First-principles data

* Zr3Pd2Zn in P4mm: r²SCAN+SOC electronic density of states near the Fermi level (within about 0.4 eV) 0.763 states/eV per atom
* Hf2ZnC in Cmcm: PET-MAD-S 1.6 (machine-learned potential) softest optical mode frequency at q = 0 (negative if unstable) 78.95 cm⁻¹